Simulation summary

When monoclinic Hf0.75Zr0.25O2, space group P21/c, with Ge substituted on 6.25% of the cation sublattice (zero stress, one Hf23Zr7Ge2O64 special quasirandom structure (SQS)) is calculated with PBEsol (remark: not checked against measurements), the energy relative to the polar Pca21 phase is -53.2 meV per formula unit.
When an O atom (bonded to 3 In and 1 Ga; to 2 In and 1 Ga without the defect; 2.34 Å from the defect) at an O vacancy with two H 3.6 and 3.9 Å away (charge +2; as one H on metal and a hydroxyl; the missing O was bonded to 1 In and 3 Zn; the metals nearest to the vacant site are Zn at 1.7 Å, Zn at 2.2 Å, Zn at 2.2 Å, In at 2.5 Å and Zn at 3.0 Å) in a-In–Ga–Zn–O with cation ratio In:Ga:Zn = 2:1:3 is calculated with LAK on r2SCAN geometries (remark: such values missed their lab check; a learned potential made the glass), the quadrupole coupling C_Q of ¹⁷O is 2.59 MHz.
We ran PBE0-D3(BJ) on r2SCAN+rVV10 geometries on the reaction Ga-O + NH3 → Ga-NH2 + H-O of one molecule with one Ga-O bond in amorphous-phase Ga2O3 (representative scissile bond of 2.01 Å, attacked Ga center 6-fold coordinated by O, departing O 3-fold by Ga, angled 112° and 136° from that bond) (remark: not checked against measurements; a learned potential made the glass; other bonds change too; the search is unsure in glasses with a metal; includes a lasting rearrangement of the glass) and found that its energy of the molecule beside the bond before it reacts (relative to the free gas and the empty glass) is 1.04 eV.
We ran rev-vdW-DF2 on HCOOH coadsorbed with EtCp on Ru(10-15) (EtCp preadsorbed at 1.8 nm⁻²) (lateral cell area: 1.69 nm²) (remark: an adsorbed state may be short-lived) and found that its shortest bond from adsorbate O to surface Ru is 2.01 Å, its shortest bond from adsorbate C to surface Ru is 2.12 Å, its longest O-C bond length within the adsorbate is 1.44 Å, its C-H bond length within the adsorbate is 1.10 Å and its O-H bond length within the adsorbate is 0.99 Å.
When the reaction CoCp2* → Co(Cp)* + (Cp)* on Co/Si-terminated CoSi(100) is calculated with optB88-vdW//rev-vdW-DF2 (remark: the same calculation in rev-vdW-DF2 missed its lab check; the path may rise further; only an estimate, as no saddle converged), the activation barrier from the adsorbed reactant is 1.21 eV and the energy of the transition state relative to the gas-phase reactant is -0.20 eV.
We ran PBEsol ΔSCF on r2SCAN+rVV10 geometries on a C atom (bonded to O and Co, and to Rh of the surface; one of 4 alike) of intact adsorbed dicobalt hexacarbonyl tert-butylacetylene on clean Rh(111) surface (at a coverage of 1.01/nm²) (remark: not checked against measurements; partly dissociated, with a bond stretched by over 18%; at best metastable, as a reacted form is lower) and found that its core-level C 1s binding-energy shift (relative to C bonded to O and Co in gaseous CCTBA, a mean over 6 such atoms, after adding the adsorbate-free surface's work function) is -2.40 eV.
When the dissociation of adsorbed Si3H8 into adsorbed SiH3SiHSiH3 and H on the F-covered, Si-terminated Mo3Si(110) surface (14.8 F nm⁻²) (lateral cell area: 1.35 nm²) is calculated with rev-vdW-DF2 (remark: this method missed its lab check on clean surfaces' barriers; the surface itself rearranges; the layer rearranges into a lower form than its reference; counts from the reactant's rearranged layer; may include a further rebuilding of the surface), the reverse activation barrier from the separately adsorbed products is 0.94 eV.
When an ordinary Si–Si bond with additional F in the vicinity of the interface of SiO2 with (001) silicon (model 2) (1.9 Å from interface 1 on the Si side) is calculated with HISS (remark: one site in one model; not checked against measurements), the passivation reaction energy (negative if exothermic) exchanging atoms with F2 molecules (Fermi level at mid-gap of Si) is -3.66 eV and the passivation reaction energy (negative if exothermic) from HF, releasing 1/2 H2 (Fermi level at mid-gap of Si) is -0.62 eV.
We ran r2SCAN+rVV10 on the Re_6 cluster supported on bare rutile TiO2(110) (not reacted with the substrate) (remark: this method missed its lab check; depends on the slab's thickness) and found that its energy of the heaped or upright form less the flat-lying form is -2.08 eV.
When an O atom (bonded to 1 In and 3 Zn; 3.74 Å from the defect) at an O vacancy (charge +2; the missing O was bonded to 1 In, 1 Ga and 1 Zn; nearest metals Ga at 1.9 Å, Zn at 2.0 Å, In at 2.6 Å, Ga at 3.3 Å and Ga at 3.3 Å) in a-In–Ga–Zn–O with cation ratio In:Ga:Zn = 2:1:2 is calculated with r2SCAN (remark: not checked against measurements; a learned potential made the glass; includes a lasting rearrangement of the glass; without the cell's charged background, about 0.2 eV higher per unit of positive charge; with the core hole its sign may differ), the initial-state O 1s binding-energy shift (relative to its element's mean in the defect-free film) is -0.48 eV and the initial-state O 1s binding-energy shift (relative to the same atom without the defect) is -0.06 eV.
We ran optB86b-vdW on r2SCAN geometries on Li solute in Nb (niobium metal) in Im-3m (remark: the same calculation in r2SCAN missed its lab check; this route is in doubt) and found that its equilibrium activation energy of diffusion as an interstitial, from its most stable site is 2.17 eV.
When a gain peak (mostly the antisymmetric deformation of CH3 bonded to N) in the infrared difference spectrum (after less before, reacting groups only, field normal to the surface, 20 cm-1 line width) of the step Hf-O-H* + SiH(NMe2)3 → Hf-O-SiH(NMe2)2* + HNMe2 (earlier: HfCl4 binds at O-H and loses Cl as HCl, then H2O replaces the grafted group's Cl with OH, releasing HCl (three times)) on (101)-oriented alpha-cristobalite SiO2 with 4.9 Q3 Si-OH surface sites per nm² (A_cell = 1.6 nm²) is calculated with r2SCAN+rVV10 (remark: such values missed their lab check in r2SCAN+rVV10; the product may have lower forms), the harmonic wavenumber is 1487 cm-1.
We ran LDA on r2SCAN+rVV10 geometries on a shorted capacitor of tetragonal (P4mm) PbTiO3 (001) between RuO2-ended SrRuO3(001) electrodes (17 cation planes thick, ending in PbO, cubic perovskite SrRuO3 strained to fit the film, abrupt single-domain model, with Ca in place of all the outermost cations at its top interface, polarized away from the top interface) (remark: not checked against measurements; sensitive to spin; a band edge is near the Fermi level in r2SCAN+rVV10, so carriers may spill into the film) and found that its out-of-plane electric field in the film (negative if it opposes the polarization) is -3.9 MV/cm.
When titanium at the coincidence-lattice interface between the (001) faces of W and TiN (interfacial solute density of one atom per 0.80 nm², 8:9 surface cells in coincidence at 45°, TiN side strained by -0.2% and -0.2%) is calculated with RPBE (remark: not checked against measurements; an idealized interface, with no sites tried inside the TiN), the segregation energy from a substitutional site in bulk W (negative if bound) (most stable site) is -0.31 eV.
We ran rev-vdW-DF2 on MoCp(CO)2(NO) adsorbed on Mo(321) precovered with 10.8 H per nm² (1.67 nm² cell) (remark: this method missed its lab check on clean surfaces; an adsorbed state may be short-lived) and found that its adsorption energy (negative if bound) is -4.78 eV.
We ran HSE06-D3(BJ)//r2SCAN+rVV10 with a CCSD(T) cluster correction on the reaction C2H4(g) → C2H4* (addition to dangling bonds; one C atom bonds to each site) at the two atoms of the upper terrace's last dimer (bare Si and bare Si) on otherwise H-covered Si(001)-2×1 with rebonded SB steps (4.73 nm² cell) (remark: not checked against measurements) and found that its adsorption energy before reaction (negative if bound) is -0.26 eV and its reaction energy (from the separated reactants to the product) is -2.18 eV.